We ran transition-state theory on r²SCAN+rVV10 (no better than guessing on published processes) on the initial uptake of tricarbonyl(2,3-dimethylbutadiene)ruthenium with no inhibitor on Si(100)-(2×1), with one H on each dimer atom versus methylated amorphous SiO2 (a model of SiOCH), with 2.8 Si-CH3 and 1.4 OH per nm² (precursor partial pressure 10 Pa) (remark: this method missed its lab check on sticking probabilities; first steps on ideal surfaces, not a film's selectivity; one patch of a glass that a learned potential made; the slab may have a lower form; this approach missed its lab check on selectivity; uptake on SiOCH may be too low) and found that its log10 relative uptake rate (H-terminated Si vs. SiOCH, 150 °C) is -3.9.